DFT results

trigonal TaCrGaC (11-20) (space group P-3m1), slab thickness = 4.5 Å / r2SCAN+rVV10 (remark: doubtful: the cell's symmetry or starting geometry may have kept it from a lower structure) / highest spin magnetic moment among all atomic sites 1.788 Bohr magnetons
tetragonal K₃NiO₂ (100) (space group P4₂/mnm), slab thickness = 6.0 Å / r²SCAN / highest spin magnetic moment among all atomic sites 0.840 Bohr magnetons
CsCeS2 (space group R-3m), (11-20) surface, 4.2 Å film / vdW-DF-cx+SOC / highest spin magnetic moment among all atomic sites 0.897 Bohr magnetons / magnitude of the largest atomic orbital magnetic moment 0.742 Bohr magnetons
rhombohedral SrB₂MnO₆ (space group R-3) / MS1 / highest spin magnetic moment among all atomic sites 2.758 Bohr magnetons
orthorhombic CuSiO₃ (space group Pmma) / BEEF-vdW (remark: not the ground state) / highest spin magnetic moment among all atomic sites 0.639 Bohr magnetons
orthorhombic Sr₃MnN₃ (space group Cmcm) / r2SCAN+rVV10 / highest spin magnetic moment among all atomic sites 1.671 Bohr magnetons
biphosphammite (H₆PNO₄), Ge-for-P substitution, 1 of 4 replaced / mBEEF (remark: doubtful: the cell's symmetry or starting geometry may have kept it from a lower structure) / highest spin magnetic moment among all atomic sites 0.218 Bohr magnetons
Cs2NiBr5 (space group I4mm), (100) surface, 18.8 Å film / r²SCAN / highest spin magnetic moment among all atomic sites 0.926 Bohr magnetons